When Si4Se3S (space group Pmn21) is calculated with hybrid DFT (HSE06), the calculated Eg (direct) is 0.53 eV. We ran HSE06, on the structure from r²SCAN+rVV10 on chalcopyrite CuGaSe2 (space group I-42d) and found that its high-frequency dielectric constant (HSE06) is 7.74. As measured, it has an electronic permittivity of 7.3 (298 K, from refractive index squared). We ran HSEsol on rhombohedral In4SnTe8 (space group R3m) and found that its calculated electronic band gap is 0.00 eV. We ran a fit to the RPA's screening (on r²SCAN's bands) on triclinic TaSb3O7 (space group P-1) and found that its screening wavenumber is 1.32 Å⁻¹. We ran r²SCAN+rVV10 on the orthorhombic AsPO5(001) surface (space group P212121) and found that its surface energy γ is 1.00 J/m^2. When cubic ordered Mg0.25Cd0.75S (space group P-43m) is calculated with r²SCAN+rVV10, the theoretical density is 4.18 g/cm^3, the formation energy with respect to competing phases is 17 meV atom⁻¹ and the cohesive energy (E_coh) is 3.25 eV atom⁻¹. When monoclinic DyICl2 (space group C2/m) is calculated with the Bethe-Salpeter equation for an X-ray absorption spectrum (on r²SCAN's bands), the BSE absorption cross-section at the first Cl K-edge peak is 0.13 Mb. We ran DFT (r2SCAN) on Ti2BC (space group Cmcm) and found that its ΔEf is -0.95 eV atom⁻¹. When tetragonal ordered Sr0.8Ca0.2O (space group I4/m) is calculated with hybrid DFT (HSE06), the calculated Eg (direct) is 4.98 eV. When rutile-type chromium dioxide is calculated with Boltzmann equation in r²SCAN+U, the off-diagonal share of the phonon thermal conductivity at room temperature in an r2SCAN+U BTE calculation is 0.46 % and the mean phonon Γ/ω at room temperature (r2SCAN+U BTE) is 0.75 %. We ran DFT (r2SCAN) on orthorhombic Mn2Co3Al (space group Cmmm) and found that its net magnetization is 1.35 μ_B/atom. When hexagonal NaPt3Ga2 (space group P6/mmm) is calculated with DFT (r2SCAN), the net magnetization is 0.00 μ_B/atom.